Computed values

Task: estimate the TASK on r2SCAN geometries result for the extrinsic stacking fault (ESF) on (0001) in BeO (P6<sub>3</sub>mc, #186) (spacing between periodic images d = 50 Å) (remark: not checked against measurements).
Answer: calculated bandgap narrowing 0.393 eV, valence-band offset relative to the perfect crystal (positive when the edge is higher) 0.072 eV and conduction band minimum relative to that of the pristine bulk -0.321 eV

Q: What does TASK on r2SCAN geometries give for the shifted antiphase boundary on (110) in AlSb (F-43m) (after sliding sideways from the ideal structure, repeated every 31 Å) (remark: not checked against measurements)?
A: The calculated bandgap narrowing is 0.287 eV, the valence-band offset relative to the perfect crystal (positive when the edge is higher) is 0.209 eV and the conduction band minimum relative to that of the pristine bulk is -0.077 eV.

Task: estimate the TASK on r2SCAN geometries result for the coherent twin boundary on (111) in ZnTe (F-43m) (a rotation twin, under 2% compressive biaxial strain in the plane, repeated every 36 Å) (remark: not checked against measurements; a shift away from the gap comes only from the repetition).
Answer: calculated bandgap narrowing 0.000 eV, valence-band offset relative to the perfect crystal (positive when the edge is higher) 0.004 eV and conduction band minimum relative to that of the pristine bulk 0.005 eV

Q: What does TASK on r2SCAN geometries give for the (111) intrinsic stacking fault in AlP (F-43m, #216) (spacing between periodic images d = 44 Å) (remark: not checked against measurements; a shift away from the gap comes only from the repetition)?
A: The calculated bandgap narrowing is -0.018 eV, the valence-band offset relative to the perfect crystal (positive when the edge is higher) is 0.024 eV and the conduction band minimum relative to that of the pristine bulk is 0.042 eV.

Task: estimate the r2SCAN result for the (111) intrinsic stacking fault in BeSe (F-43m, #216) (spacing between periodic images d = 51 Å) (remark: not checked against measurements; a shift away from the gap comes only from the repetition).
Answer: calculated bandgap narrowing -0.016 eV, valence-band offset relative to the perfect crystal (positive when the edge is higher) 0.017 eV and conduction band minimum relative to that of the pristine bulk 0.033 eV

Task: estimate the TASK on r2SCAN geometries result for the inversion boundary (IDB* model) with (10-10) boundary plane in ZnO (P6<sub>3</sub>mc, #186) (ε<sub>∥</sub> = −2% (biaxial, in-plane, tension positive), repeat distance 32 Å) (remark: not checked against measurements; a shift away from the gap comes only from the repetition).
Answer: calculated bandgap narrowing 0.014 eV, valence-band offset relative to the perfect crystal (positive when the edge is higher) 0.025 eV and conduction band minimum relative to that of the pristine bulk 0.011 eV

Q: What does r2SCAN give for the antiphase domain boundary on (110) in InSb (F-43m, #216) (laterally shifted from the ideal geometry, 3% out-of-plane compression, constant-stress work term included, 30 Å between periodic faults) (remark: not checked against measurements; a shift away from the gap comes only from the repetition)?
A: The calculated bandgap narrowing is 0.062 eV, the valence-band offset relative to the perfect crystal (positive when the edge is higher) is 0.171 eV and the conduction band minimum relative to that of the pristine bulk is 0.109 eV.

Task: estimate the r2SCAN result for the shifted antiphase boundary on (110) in ZnSe (F-43m) (after sliding sideways from the ideal structure, repeated every 30 Å) (remark: not checked against measurements; a shift away from the gap comes only from the repetition).
Answer: calculated bandgap narrowing 0.052 eV, valence-band offset relative to the perfect crystal (positive when the edge is higher) 0.093 eV and conduction band minimum relative to that of the pristine bulk 0.041 eV

Q: What does HSE06 on r2SCAN geometries give for the coherent twin interface on the (111) plane in Si (Fd-3m, #227) (spacing between periodic images d = 34 Å) (remark: not checked against measurements; a shift away from the gap comes only from the repetition)?
A: The calculated bandgap narrowing is -0.013 eV, the valence-band offset relative to the perfect crystal (positive when the edge is higher) is 0.028 eV and the conduction band minimum relative to that of the pristine bulk is 0.041 eV.

Q: What does TASK on r2SCAN geometries give for the twin lamella three spacings thick on (111) in BP (F-43m) (both faces together, repeated every 55 Å) (remark: not checked against measurements; a shift away from the gap comes only from the repetition)?
A: The calculated bandgap narrowing is 0.003 eV, the valence-band offset relative to the perfect crystal (positive when the edge is higher) is 0.043 eV and the conduction band minimum relative to that of the pristine bulk is 0.040 eV.

Q: What does r2SCAN give for the inversion boundary (IDB* model) with (10-10) boundary plane in InN (P6<sub>3</sub>mc, #186) (2% in-plane biaxial tension (strain), periodic images 30 Å apart) (remark: not checked against measurements)?
A: The calculated bandgap narrowing is 0.096 eV, the valence-band offset relative to the perfect crystal (positive when the edge is higher) is 0.097 eV and the conduction band minimum relative to that of the pristine bulk is 0.000 eV.

Task: estimate the HSE06 on r2SCAN geometries result for the coherent twin interface on the (111) plane in SiC (F-43m, #216) (rotational twin, 3% out-of-plane tensile strain, constant-stress energetics (work against the stress included), periodic array with 36 Å spacing) (remark: not checked against measurements; a shift away from the gap comes only from the repetition; not converged with the faults' spacing).
Answer: calculated bandgap narrowing -0.055 eV, valence-band offset relative to the perfect crystal (positive when the edge is higher) 0.015 eV and conduction band minimum relative to that of the pristine bulk 0.070 eV

Q: What does HSE06 on r2SCAN geometries give for the extrinsic stacking fault on (111) in Ge (Fd-3m) (repeated every 52 Å)?
A: The calculated bandgap narrowing is 0.104 eV, the valence-band offset relative to the perfect crystal (positive when the edge is higher) is 0.030 eV, the conduction band minimum relative to that of the pristine bulk is -0.074 eV and the calculated band gap of the unfaulted crystal is 0.752 eV.

Q: What does TASK on r2SCAN geometries give for the antiphase domain boundary on (110) in InAs (F-43m, #216) (laterally shifted from the ideal geometry, 3% out-of-plane compression, constant-stress work term included, 30 Å between periodic faults) (remark: not checked against measurements; a shift away from the gap comes only from the repetition)?
A: The calculated bandgap narrowing is 0.301 eV, the valence-band offset relative to the perfect crystal (positive when the edge is higher) is 0.306 eV and the conduction band minimum relative to that of the pristine bulk is 0.005 eV.

Q: What does HSE06 on r2SCAN geometries give for the inversion boundary (IDB* model) with (10-10) boundary plane in GaN (P6<sub>3</sub>mc, #186) (3% tensile strain normal to the plane, including the work done against the constant normal stress, periodic repeat of 32 Å) (remark: not checked against measurements; a shift away from the gap comes only from the repetition)?
A: The calculated bandgap narrowing is -0.014 eV, the valence-band offset relative to the perfect crystal (positive when the edge is higher) is -0.007 eV and the conduction band minimum relative to that of the pristine bulk is 0.008 eV.

Q: What does r2SCAN give for the I2 stacking fault on (0001) in AlN (P63mc) (under 3% tensile strain along the plane's normal, counting the work against that constant stress, repeated every 51 Å) (remark: not checked against measurements)?
A: The calculated bandgap narrowing is 0.284 eV, the valence-band offset relative to the perfect crystal (positive when the edge is higher) is 0.123 eV and the conduction band minimum relative to that of the pristine bulk is -0.160 eV.

Task: estimate the HSE06 on r2SCAN geometries result for the twinned slab bounded by two (111) twin boundaries three interplanar spacings apart in GaSb (F-43m, #216) (for the pair of interfaces, repeat distance 53 Å) (remark: not checked against measurements; a shift away from the gap comes only from the repetition).
Answer: calculated bandgap narrowing -0.001 eV, valence-band offset relative to the perfect crystal (positive when the edge is higher) 0.011 eV and conduction band minimum relative to that of the pristine bulk 0.012 eV

Q: What does TASK on r2SCAN geometries give for the (111) intrinsic stacking fault in BAs (F-43m, #216) (3% compressive strain normal to the plane, including the work done against the constant normal stress, periodic repeat of 46 Å) (remark: not checked against measurements; a shift away from the gap comes only from the repetition)?
A: The calculated bandgap narrowing is -0.037 eV, the valence-band offset relative to the perfect crystal (positive when the edge is higher) is -0.022 eV and the conduction band minimum relative to that of the pristine bulk is 0.015 eV.

Q: What does TASK on r2SCAN geometries give for the hexagonal stacking band of 4 layers on (111) in BN (F-43m, #216) (for the pair of interfaces, repeat distance 52 Å) (remark: not checked against measurements; a shift away from the gap comes only from the repetition)?
A: The calculated bandgap narrowing is 0.058 eV, the valence-band offset relative to the perfect crystal (positive when the edge is higher) is 0.089 eV and the conduction band minimum relative to that of the pristine bulk is 0.031 eV.

Q: What does HSE06 on r2SCAN geometries give for the coherent twin interface on the (111) plane in C (Fd-3m, #227) (2% in-plane biaxial tension (strain), periodic images 35 Å apart) (remark: not checked against measurements; a shift away from the gap comes only from the repetition)?
A: The calculated bandgap narrowing is -0.019 eV, the valence-band offset relative to the perfect crystal (positive when the edge is higher) is 0.020 eV and the conduction band minimum relative to that of the pristine bulk is 0.039 eV.

Task: estimate the HSE06 on r2SCAN geometries result for the (111) intrinsic stacking fault in GaAs (F-43m, #216) (spacing between periodic images d = 46 Å) (remark: a shift away from the gap comes only from the repetition; may be wrong, to judge by measurements).
Answer: calculated bandgap narrowing 0.011 eV, valence-band offset relative to the perfect crystal (positive when the edge is higher) 0.021 eV and conduction band minimum relative to that of the pristine bulk 0.011 eV

Q: What does TASK on r2SCAN geometries give for the antiphase boundary on (110) in ZnS (F-43m) (after sliding sideways from the ideal structure, under 3% tensile strain along the plane's normal, counting the work against that constant stress, repeated every 32 Å) (remark: not checked against measurements)?
A: The calculated bandgap narrowing is 2.219 eV, the valence-band offset relative to the perfect crystal (positive when the edge is higher) is 1.193 eV and the conduction band minimum relative to that of the pristine bulk is -1.027 eV.

Q: What does TASK on r2SCAN geometries give for the inversion boundary (IDB* model) with (10-10) boundary plane in CdS (P6<sub>3</sub>mc, #186) (spacing between periodic images d = 29 Å) (remark: not checked against measurements; a shift away from the gap comes only from the repetition)?
A: The calculated bandgap narrowing is -0.010 eV, the valence-band offset relative to the perfect crystal (positive when the edge is higher) is 0.012 eV and the conduction band minimum relative to that of the pristine bulk is 0.022 eV.

Task: estimate the HSE06 on r2SCAN geometries result for the twinned slab bounded by two (111) twin boundaries three interplanar spacings apart in CdSe (F-43m, #216) (for the pair of interfaces, repeat distance 53 Å) (remark: not checked against measurements; a shift away from the gap comes only from the repetition).
Answer: calculated bandgap narrowing -0.006 eV, valence-band offset relative to the perfect crystal (positive when the edge is higher) 0.002 eV and conduction band minimum relative to that of the pristine bulk 0.008 eV